Calculated properties

We ran r2SCAN on monoclinic InBiCa2O6 [P21/c, #14] (absolute temperature 300 K) and found that its frequency below which heat is carried (50%) is 52 cm-1 and its frequency below which heat is carried (90%) is 250 cm-1. We ran r²SCAN+U on CoFeF4 [P21/c] (at 300 K) and found that its frequency below which heat is carried (50%) is 82 cm-1 and its frequency below which heat is carried (90%) is 200 cm-1.